Simulation summary

| Compound | Symmetry | Functional | Result |
|---|---|---|---|
| Cs4HgCdSn2(0 1 1) surface | Pmma | r²SCAN+rVV10 | surface energy 0.31 J/m² |
| TiRuBeSn | F-43m | HSE06 | calculated VBM–CBM gap 0.83 eV |